With unimolecular rate theory on CCSD(T)//PBE0-D3(BJ), we obtain for gaseous cyclo[C(CH(CH3)2)CH2CH2CH(CH3)CH2CH] (10 Pa in 100 Pa of N2) (remark: the same calculation in ωB97M-V missed its lab check on main-group rates; faster routes may be missing) a log10 of an upper bound on the total one-step unimolecular decomposition rate in s⁻¹ at 100 °C of -23.8, a log10 of an upper bound on the total one-step unimolecular decomposition rate in s⁻¹ at 200 °C of -15.0, a log10 of an upper bound on the total one-step unimolecular decomposition rate in s⁻¹ at 300 °C of -9.0, a log10 of an upper bound on the total one-step unimolecular decomposition rate in s⁻¹ at 400 °C of -4.8 and a lower-limit temperature for total one-step unimolecular decomposition at 0.01 s⁻¹ of 485 °C.
Calculations on gaseous Ir(CH2CHCH2)(CO)3 (10 Pa in 100 Pa of N2) with unimolecular rate theory on PBE0-D3(BJ) (remark: the same calculation in ωB97M-V missed its lab check on main-group rates) yield a log10 of an upper bound on the total one-step unimolecular decomposition rate in s⁻¹ at 100 °C of 4.1, a log10 of an upper bound on the total one-step unimolecular decomposition rate in s⁻¹ at 200 °C of 5.6, a log10 of an upper bound on the total one-step unimolecular decomposition rate in s⁻¹ at 300 °C of 6.3 and a log10 of an upper bound on the total one-step unimolecular decomposition rate in s⁻¹ at 400 °C of 6.6.
With unimolecular rate theory on PBE0-D3(BJ), we obtain for gaseous CH3CH(CH3)NH2 (10 Pa in 100 Pa of N2) (remark: the same calculation in ωB97M-V missed its lab check on main-group rates) a log10 of an upper bound on the total one-step unimolecular decomposition rate in s⁻¹ at 100 °C of -25.6, a log10 of an upper bound on the total one-step unimolecular decomposition rate in s⁻¹ at 200 °C of -16.8, a log10 of an upper bound on the total one-step unimolecular decomposition rate in s⁻¹ at 300 °C of -10.6, a log10 of an upper bound on the total one-step unimolecular decomposition rate in s⁻¹ at 400 °C of -6.1 and a lower-limit temperature for total one-step unimolecular decomposition at 0.01 s⁻¹ of 535 °C.
Calculations on gaseous WBr4 (10 Pa in 100 Pa of N2) with unimolecular rate theory on PBE0-D3(BJ) (remark: the same calculation in ωB97M-V missed its lab check on main-group rates) yield a log10 of an upper bound on the total one-step unimolecular decomposition rate in s⁻¹ at 100 °C of -26.8, a log10 of an upper bound on the total one-step unimolecular decomposition rate in s⁻¹ at 200 °C of -17.9, a log10 of an upper bound on the total one-step unimolecular decomposition rate in s⁻¹ at 300 °C of -12.3, a log10 of an upper bound on the total one-step unimolecular decomposition rate in s⁻¹ at 400 °C of -8.6 and a lower-limit temperature for total one-step unimolecular decomposition at 0.01 s⁻¹ of 715 °C.
With unimolecular rate theory on ωB97M(2)//PBE0-D3(BJ), we obtain for gaseous TiBr3 (10 Pa in 100 Pa of N2) (remark: the same calculation in ωB97M-V missed its lab check on main-group rates) a log10 of an upper bound on the total one-step unimolecular decomposition rate in s⁻¹ at 100 °C of -36.4, a log10 of an upper bound on the total one-step unimolecular decomposition rate in s⁻¹ at 200 °C of -26.1, a log10 of an upper bound on the total one-step unimolecular decomposition rate in s⁻¹ at 300 °C of -19.4 and a log10 of an upper bound on the total one-step unimolecular decomposition rate in s⁻¹ at 400 °C of -14.8.
With unimolecular rate theory on PBE0-D3(BJ), we obtain for gaseous CH3C(CH3)NH (10 Pa in 100 Pa of N2) (remark: the same calculation in ωB97M-V missed its lab check on main-group rates; faster routes may be missing) a log10 of an upper bound on the total one-step unimolecular decomposition rate in s⁻¹ at 100 °C of -32.0, a log10 of an upper bound on the total one-step unimolecular decomposition rate in s⁻¹ at 200 °C of -21.2, a log10 of an upper bound on the total one-step unimolecular decomposition rate in s⁻¹ at 300 °C of -14.2, a log10 of an upper bound on the total one-step unimolecular decomposition rate in s⁻¹ at 400 °C of -9.3 and a lower-limit temperature for total one-step unimolecular decomposition at 0.01 s⁻¹ of 645 °C.
With unimolecular rate theory on CCSD(T)//PBE0-D3(BJ), we obtain for gaseous TiI4 (10 Pa in 100 Pa of N2) (remark: the same calculation in ωB97M-V missed its lab check on main-group rates) a log10 of an upper bound on the total one-step unimolecular decomposition rate in s⁻¹ at 100 °C of -18.2, a log10 of an upper bound on the total one-step unimolecular decomposition rate in s⁻¹ at 200 °C of -11.4, a log10 of an upper bound on the total one-step unimolecular decomposition rate in s⁻¹ at 300 °C of -7.2, a log10 of an upper bound on the total one-step unimolecular decomposition rate in s⁻¹ at 400 °C of -4.3 and a lower-limit temperature for total one-step unimolecular decomposition at 0.01 s⁻¹ of 515 °C.
Calculations on gaseous CH3CH2CH3 (10 Pa in 100 Pa of N2) with unimolecular rate theory on PBE0-D3(BJ) (remark: the same calculation in ωB97M-V missed its lab check on main-group rates) yield a log10 of an upper bound on the total one-step unimolecular decomposition rate in s⁻¹ at 100 °C of -31.1, a log10 of an upper bound on the total one-step unimolecular decomposition rate in s⁻¹ at 200 °C of -20.4, a log10 of an upper bound on the total one-step unimolecular decomposition rate in s⁻¹ at 300 °C of -13.5, a log10 of an upper bound on the total one-step unimolecular decomposition rate in s⁻¹ at 400 °C of -8.7 and a lower-limit temperature for total one-step unimolecular decomposition at 0.01 s⁻¹ of 645 °C.
With unimolecular rate theory on ωB97M-V//PBE0-D3(BJ), we obtain for gaseous CF2CO (10 Pa in 100 Pa of N2) (remark: this method missed its lab check on main-group rates; faster routes may be missing) a log10 of an upper bound on the total one-step unimolecular decomposition rate in s⁻¹ at 100 °C of 7.0, a log10 of an upper bound on the total one-step unimolecular decomposition rate in s⁻¹ at 200 °C of 6.9, a log10 of an upper bound on the total one-step unimolecular decomposition rate in s⁻¹ at 300 °C of 6.9 and a log10 of an upper bound on the total one-step unimolecular decomposition rate in s⁻¹ at 400 °C of 6.8.
Calculations on gaseous Mo(PhEt)2 (10 Pa in 100 Pa of N2, PhEt: ethylbenzene) with unimolecular rate theory on ωB97M(2)//PBE0-D3(BJ) (remark: the same calculation in ωB97M-V missed its lab check on main-group rates) yield a log10 of an upper bound on the total one-step unimolecular decomposition rate in s⁻¹ at 100 °C of -27.5, a log10 of an upper bound on the total one-step unimolecular decomposition rate in s⁻¹ at 200 °C of -17.5, a log10 of an upper bound on the total one-step unimolecular decomposition rate in s⁻¹ at 300 °C of -11.0, a log10 of an upper bound on the total one-step unimolecular decomposition rate in s⁻¹ at 400 °C of -6.4 and a lower-limit temperature for total one-step unimolecular decomposition at 0.01 s⁻¹ of 535 °C.
With unimolecular rate theory on CCSD(T)//PBE0-D3(BJ), we obtain for gaseous CH2C(OH)CHCO (10 Pa in 100 Pa of N2) (remark: the same calculation in ωB97M-V missed its lab check on main-group rates; faster routes may be missing; the fastest channel needs a change of spin, so may be far slower; a species has a lower, rearranged form) a log10 of an upper bound on the total one-step unimolecular decomposition rate in s⁻¹ at 100 °C of -20.2, a log10 of an upper bound on the total one-step unimolecular decomposition rate in s⁻¹ at 200 °C of -12.1, a log10 of an upper bound on the total one-step unimolecular decomposition rate in s⁻¹ at 300 °C of -6.8, a log10 of an upper bound on the total one-step unimolecular decomposition rate in s⁻¹ at 400 °C of -3.3 and a lower-limit temperature for total one-step unimolecular decomposition at 0.01 s⁻¹ of 450 °C.
Calculations on gaseous HfCl3 (10 Pa in 100 Pa of N2) with unimolecular rate theory on ωB97M(2)//PBE0-D3(BJ) (remark: the same calculation in ωB97M-V missed its lab check on main-group rates) yield a log10 of an upper bound on the total one-step unimolecular decomposition rate in s⁻¹ at 100 °C of -54.8, a log10 of an upper bound on the total one-step unimolecular decomposition rate in s⁻¹ at 200 °C of -40.4, a log10 of an upper bound on the total one-step unimolecular decomposition rate in s⁻¹ at 300 °C of -31.1 and a log10 of an upper bound on the total one-step unimolecular decomposition rate in s⁻¹ at 400 °C of -24.7.
With unimolecular rate theory on CCSD(T)//PBE0-D3(BJ), we obtain for gaseous CH3CCH (10 Pa in 100 Pa of N2) (remark: the same calculation in ωB97M-V missed its lab check on main-group rates; faster routes may be missing) a log10 of an upper bound on the total one-step unimolecular decomposition rate in s⁻¹ at 100 °C of -36.7, a log10 of an upper bound on the total one-step unimolecular decomposition rate in s⁻¹ at 200 °C of -25.5, a log10 of an upper bound on the total one-step unimolecular decomposition rate in s⁻¹ at 300 °C of -18.3 and a log10 of an upper bound on the total one-step unimolecular decomposition rate in s⁻¹ at 400 °C of -13.3.
Calculations on gaseous CH3CH(CH3)NCHCH3 (10 Pa in 100 Pa of N2) with unimolecular rate theory on PBE0-D3(BJ) (remark: the same calculation in ωB97M-V missed its lab check on main-group rates; faster routes may be missing) yield a log10 of an upper bound on the total one-step unimolecular decomposition rate in s⁻¹ at 100 °C of -21.4, a log10 of an upper bound on the total one-step unimolecular decomposition rate in s⁻¹ at 200 °C of -12.6, a log10 of an upper bound on the total one-step unimolecular decomposition rate in s⁻¹ at 300 °C of -6.8, a log10 of an upper bound on the total one-step unimolecular decomposition rate in s⁻¹ at 400 °C of -2.8 and a lower-limit temperature for total one-step unimolecular decomposition at 0.01 s⁻¹ of 425 °C.
With unimolecular rate theory on ωB97M-V//PBE0-D3(BJ), we obtain for gaseous CH3CH(CH3)NCHCHO (10 Pa in 100 Pa of N2) (remark: this method missed its lab check on main-group rates; faster routes may be missing) a log10 of an upper bound on the total one-step unimolecular decomposition rate in s⁻¹ at 100 °C of -21.7, a log10 of an upper bound on the total one-step unimolecular decomposition rate in s⁻¹ at 200 °C of -13.0, a log10 of an upper bound on the total one-step unimolecular decomposition rate in s⁻¹ at 300 °C of -7.4, a log10 of an upper bound on the total one-step unimolecular decomposition rate in s⁻¹ at 400 °C of -3.4 and a lower-limit temperature for total one-step unimolecular decomposition at 0.01 s⁻¹ of 445 °C.
With unimolecular rate theory on PBE0-D3(BJ), we obtain for gaseous CH3NCHC(CH2)OH (10 Pa in 100 Pa of N2) (remark: the same calculation in ωB97M-V missed its lab check on main-group rates; faster routes may be missing) a log10 of an upper bound on the total one-step unimolecular decomposition rate in s⁻¹ at 100 °C of -27.4, a log10 of an upper bound on the total one-step unimolecular decomposition rate in s⁻¹ at 200 °C of -17.6, a log10 of an upper bound on the total one-step unimolecular decomposition rate in s⁻¹ at 300 °C of -11.2, a log10 of an upper bound on the total one-step unimolecular decomposition rate in s⁻¹ at 400 °C of -6.6 and a lower-limit temperature for total one-step unimolecular decomposition at 0.01 s⁻¹ of 550 °C.
Calculations on gaseous CH3C(O)NCH2 (10 Pa in 100 Pa of N2) with unimolecular rate theory on ωB97M-V//PBE0-D3(BJ) (remark: this method missed its lab check on main-group rates; faster routes may be missing) yield a log10 of an upper bound on the total one-step unimolecular decomposition rate in s⁻¹ at 100 °C of -22.7, a log10 of an upper bound on the total one-step unimolecular decomposition rate in s⁻¹ at 200 °C of -13.9, a log10 of an upper bound on the total one-step unimolecular decomposition rate in s⁻¹ at 300 °C of -8.3, a log10 of an upper bound on the total one-step unimolecular decomposition rate in s⁻¹ at 400 °C of -4.5 and a lower-limit temperature for total one-step unimolecular decomposition at 0.01 s⁻¹ of 495 °C.
With unimolecular rate theory on CCSD(T)//PBE0-D3(BJ), we obtain for gaseous CH2CCCCH2 (10 Pa in 100 Pa of N2) (remark: the same calculation in ωB97M-V missed its lab check on main-group rates; faster routes may be missing) a log10 of an upper bound on the total one-step unimolecular decomposition rate in s⁻¹ at 100 °C of -30.1, a log10 of an upper bound on the total one-step unimolecular decomposition rate in s⁻¹ at 200 °C of -20.1, a log10 of an upper bound on the total one-step unimolecular decomposition rate in s⁻¹ at 300 °C of -13.6, a log10 of an upper bound on the total one-step unimolecular decomposition rate in s⁻¹ at 400 °C of -9.0 and a lower-limit temperature for total one-step unimolecular decomposition at 0.01 s⁻¹ of 645 °C.
Calculations on gaseous BCl3 (10 Pa in 100 Pa of N2) with unimolecular rate theory on ωB97M-V//PBE0-D3(BJ) (remark: this method missed its lab check on main-group rates) yield a log10 of an upper bound on the total one-step unimolecular decomposition rate in s⁻¹ at 100 °C of -56.2, a log10 of an upper bound on the total one-step unimolecular decomposition rate in s⁻¹ at 200 °C of -41.6, a log10 of an upper bound on the total one-step unimolecular decomposition rate in s⁻¹ at 300 °C of -32.2 and a log10 of an upper bound on the total one-step unimolecular decomposition rate in s⁻¹ at 400 °C of -25.6.
With unimolecular rate theory on ωB97M-V//PBE0-D3(BJ), we obtain for gaseous PtI2 (10 Pa in 100 Pa of N2) (remark: this method missed its lab check on main-group rates; spin-orbit coupling is treated only roughly; the program warned about an electronic state) a log10 of an upper bound on the total one-step unimolecular decomposition rate in s⁻¹ at 100 °C of -17.6, a log10 of an upper bound on the total one-step unimolecular decomposition rate in s⁻¹ at 200 °C of -11.8, a log10 of an upper bound on the total one-step unimolecular decomposition rate in s⁻¹ at 300 °C of -8.0, a log10 of an upper bound on the total one-step unimolecular decomposition rate in s⁻¹ at 400 °C of -5.5 and a lower-limit temperature for total one-step unimolecular decomposition at 0.01 s⁻¹ of 610 °C.
With unimolecular rate theory on ωB97M-V//PBE0-D3(BJ), we obtain for gaseous AlCl (10 Pa in 100 Pa of N2) (remark: this method missed its lab check on main-group rates) a log10 of an upper bound on the total one-step unimolecular decomposition rate in s⁻¹ at 100 °C of -64.8, a log10 of an upper bound on the total one-step unimolecular decomposition rate in s⁻¹ at 200 °C of -49.7, a log10 of an upper bound on the total one-step unimolecular decomposition rate in s⁻¹ at 300 °C of -39.8 and a log10 of an upper bound on the total one-step unimolecular decomposition rate in s⁻¹ at 400 °C of -32.9.
With unimolecular rate theory on r²SCAN-D4//PBE0-D3(BJ), we obtain for gaseous WOI (10 Pa in 100 Pa of N2) (remark: the same calculation in ωB97M-V missed its lab check on main-group rates; spin-orbit coupling is treated only roughly; a ground state's spin is unsure) a log10 of an upper bound on the total one-step unimolecular decomposition rate in s⁻¹ at 100 °C of -38.3, a log10 of an upper bound on the total one-step unimolecular decomposition rate in s⁻¹ at 200 °C of -28.2, a log10 of an upper bound on the total one-step unimolecular decomposition rate in s⁻¹ at 300 °C of -21.7 and a log10 of an upper bound on the total one-step unimolecular decomposition rate in s⁻¹ at 400 °C of -17.1.
With unimolecular rate theory on r²SCAN-D4//PBE0-D3(BJ), we obtain for gaseous RuOF3 (10 Pa in 100 Pa of N2) (remark: the same calculation in ωB97M-V missed its lab check on main-group rates; a ground state's spin is unsure) a log10 of an upper bound on the total one-step unimolecular decomposition rate in s⁻¹ at 100 °C of -31.1, a log10 of an upper bound on the total one-step unimolecular decomposition rate in s⁻¹ at 200 °C of -21.3, a log10 of an upper bound on the total one-step unimolecular decomposition rate in s⁻¹ at 300 °C of -15.1 and a log10 of an upper bound on the total one-step unimolecular decomposition rate in s⁻¹ at 400 °C of -10.9.
Calculations on gaseous Ni(acac)2 (10 Pa in 100 Pa of N2, acac: acetylacetonate) with unimolecular rate theory on ωB97M-V//PBE0-D3(BJ) (remark: this method missed its lab check on main-group rates; the fastest channel needs a change of spin, so may be far slower; unsure, as CCSD(T) disagrees; spin-contaminated; a ground state's spin is unsure) yield a log10 of an upper bound on the total one-step unimolecular decomposition rate in s⁻¹ at 100 °C of -16.7, a log10 of an upper bound on the total one-step unimolecular decomposition rate in s⁻¹ at 200 °C of -10.3, a log10 of an upper bound on the total one-step unimolecular decomposition rate in s⁻¹ at 300 °C of -6.0, a log10 of an upper bound on the total one-step unimolecular decomposition rate in s⁻¹ at 400 °C of -3.0 and a lower-limit temperature for total one-step unimolecular decomposition at 0.01 s⁻¹ of 440 °C.